Computed values

Formula; Symmetry; System; lab value; Theory; Remark; EA [eV]
(11-20) CdZnSeTe surface; R3m; 6.6 Å film; -; revPBE+D3; -; 3.5
monoclinic ZrO2; P21/c; (010) surface, 7.9 Å film; ZrO2 (phase not stated): electron affinity 2.07 eV; GGA-PBE; -; 1.7
HfSn3S4Se4; Pm; sheet, 2 layers; -; PBE+D3(BJ); doubtful; 5.6
Ba2YTaO6; Fm-3m; (110) surface, 8.9 Å film; -; GGA-PBEsol; -; 3.0